## ordered CaCd3Si0.5Ge0.5 (P4mm), -1.6% uniaxial strain along [001]
DFT (PBEsol) results
axial stress under uniaxial loading (tensile positive): -1.190 GPa

## Sn2CSi5 (Cmm2), -3% uniaxial strain along [100], other dimensions held
DFT (PBEsol) results
axial stress under uniaxial loading (tensile positive): -3.939 GPa

## CuAu-ordered Ga0.5Al0.5N, +3% uniaxial strain along [001]
DFT-LDA results
remark: doubtful
axial stress under uniaxial loading (tensile positive): 5.797 GPa

## ordered Sr0.5Ca1.5HgSn (P-4m2), +1.5% uniaxial strain along [001]
DFT (PBE) results
axial stress under uniaxial loading (tensile positive): 0.931 GPa

## Cs3CuO (P63/mmc), +0.5% uniaxial strain along [1-100]
DFT (PBEsol) results
remark: doubtful
axial stress under uniaxial loading (tensile positive): 0.062 GPa

## Sr2CuO3 (Immm), +0.75% uniaxial strain along [010]
DFT (PBE) results
remark: doubtful
axial stress under uniaxial loading (tensile positive): 1.001 GPa

## CsSnClIBr (P4/mmm), -2.4% uniaxial strain along [100]
r2SCAN meta-GGA results
axial stress under uniaxial loading (tensile positive): -1.188 GPa

## Ba2SrTi3O9 (Pmm2), +2% uniaxial strain along [010], other dimensions held
DFT (PBE) results
axial stress under uniaxial loading (tensile positive): 4.859 GPa